DFT results

r2SCAN+rVV10 predicts that an isolated Zn atom on TiN(111) capped with a complete layer of F on the lattice sites of the next N layer (no chemical reaction with the support) (remark: this method missed its lab check; an idealized termination) has an energy gain on adsorption of an isolated atom, E(slab) + E(free atom) − E(adatom/slab) of 0.11 eV.
DFT-HSE06 predicts that a bismuth-for-molybdenum substitution in 2H-molybdenum(IV) selenide (remark: spin-orbit coupling matters here, and is left out; a charge may not be stable; this method missed its lab check) has an ε(+/0) − Ev of 0.00 eV and an Ec − ε(+/0) of 1.41 eV.
DD-PBE0 on HSE06 geometries predicts that Mn on Si's site in Si2N2O in Cmc21 (charge -1, spin 2, about C1 symmetry, nucleus: N with 2 Si at 1.67 Å and 1 Mn at 1.96 Å, 1.96 Å from the atom with the most spin) has a ¹⁴N isotropic hyperfine coupling constant of 3.61 MHz, a ¹⁴N anisotropic hyperfine constant b (A∥ = a + 2b) of 0.53 MHz, a ¹⁴N nuclear quadrupole coupling constant of -1.46 MHz and a ∫(ρ↑ − ρ↓) dV over the atom's Voronoi cell of 0.070 electrons.
r2SCAN on r2SCAN+rVV10 geometries predicts that a C atom (bonded to 2 H, N and C) of intact adsorbed (3-aminopropyl)triethoxysilane on dried amorphous SiO2, with strained, exposed Si and 1.4 free OH per nm² (coverage 0.69 per nm²) (remark: one small patch, and a learned potential made the glass; the surface is metastable, as it has a lower form) has a Q_Bader of C (ground state) of 0.29 e, a q_Bader(C) with the core hole (hole charge included) of -0.75 e and a screening electrons gained by the adsorbate with the core hole (Bader count, which overstates charge transfer) of 0.11.
DFT-r2SCAN predicts that the Al-substituted Si dangling bond with N_2O back-bonds near the Si4O5N2/Si(001) interface (4.1 Å from interface 1 on the amorphous Si4O5N2 side) (remark: one site in one model; shallow levels aren't counted) has a stable charge q for EV ≤ EF ≤ EC of Si of 0.00 e.
ωB97M-V/C-PCM//B3LYP-D4 gives aqueous Si–N bond breaking in Si(NHSiH3)3–NH2 (model cluster for silicon nitride) by the HO2⁻ ion without breaking its O–O bond (3 additional explicit water molecules, 1 M etchant, associative mechanism) (remark: this method missed its lab check; ωB97M-V's Si-N barriers are far below those from measured etch rates) a Gibbs free energy barrier at 25 °C (largest rise from the reactants or any preceding minimum) of 45.6 kJ mol⁻¹ and a log10 k (Eyring, per bond, k in s⁻¹, 25 °C, 1 M etchant) of 4.8.
ωB97M-V/SMD//B3LYP-D4 with no outer waters gives the aqueous species Mn(NH3)5(H2O)³⁺ (octahedral environment, total spin 2) an intrinsic atomic orbital (IAO) charge of the Mn atom of 1.66 e, an IAO fragment charge averaged over the NH3 ligands of 0.25 e, a sum of IAO atomic charges over the coordinated water molecule of 0.08 e, an intrinsic atomic orbital (IAO) charge of the most positive hydrogen of 0.434 e and a spin population on Mn of 4.01.
dielectric-dependent range-separated hybrid r2SCAN predicts that vanadium on In's site in free-standing monolayer InSe (remark: such values missed their lab check) has an ε(+/0) − Ev of 0.46 eV, an Ec − ε(+/0) of 2.71 eV, an ε(+1/0) − E_vac of -6.48 eV, an ε(0/-) − Ev of 2.29 eV, an Ec − ε(0/-) of 0.88 eV and an ε(0/-1) − E_vac of -4.65 eV.
HISS gives a complex of a platinum substitutional and fluorine at an interstitial site in diamond cubic elemental silicon in Fd-3m, cubic (total magnetization (μB): 1 for q = 0, 0 for q = -1, metastable minimum for q = 0) (remark: such values missed their lab check) a luminescence band width at 0 K for capture of an electron by the defect with charge 0 of 0.13 eV and a spectral width of the emission at T = 0 K (h⁺ capture, initial q = -1) of 0.11 eV.
r2SCAN+rVV10//rev-vdW-DF2 gives SiH3N(CH3)2 adsorbed on the Si-terminated NbSi2(10-12) surface pre-covered by 9.1 Cl nm⁻² (surface cell area 1.53 nm²) (remark: the same calculation in rev-vdW-DF2 missed its lab check on clean surfaces; the surface itself rearranges; an adsorbed state may be short-lived; the layer has a lower arrangement that the search missed; the search may have missed a lower arrangement of the layer; may include a further rebuilding of the surface) an Ead (negative = bound) of -0.48 eV.
r2SCAN ΔSCF predicts that a Zn atom (neighbours O at 1.93, 1.95 and 1.97 Å; H at 1.64 Å; nearest metal Ga at 2.92 Å; 1.64 Å from the defect) at an O vacancy with one H 2.2 Å away (charge -1; as H on metal; the missing O was bonded to 2 Ga and 1 Zn; the metals nearest to the vacant site are Ga at 1.4 Å, Ga at 1.6 Å, Zn at 2.4 Å, Ga at 2.7 Å and Zn at 3.1 Å) in amorphous Ga-Zn oxide (Ga:Zn = 5:1) (remark: not checked against measurements; a learned potential made the glass; metals trap two of the electrons; without the cell's charged background, about 0.2 eV higher per unit of positive charge) has a Zn 2p core-level binding energy shift relative to the Zn average in the defect-free film of -0.21 eV.
PBE0-D3(BJ)/SMD//B3LYP-D4 gives AlF2(H2O)–OAl(OH)2(H2O) + H3O⁺(aq) (Al–O acid hydrolysis, Al2O3 cluster model) (3 additional explicit water molecules, 1 M etchant, hydrolysis) (remark: this method missed its lab check; the change with temperature is unreliable; the metal has fewer neighbors than in many solids, so may react far more easily than its film; the metal may hold too few waters; ωB97M-V's barriers on metals are below measured ones; forms with a further bridge, which can be much lower, were left out) a log10 k (Eyring, per bond, k in s⁻¹, 80 °C, 1 M etchant) of 7.7 and a log10 k (Eyring, per bond, k in s⁻¹, 160 °C, 1 M etchant) of 8.7.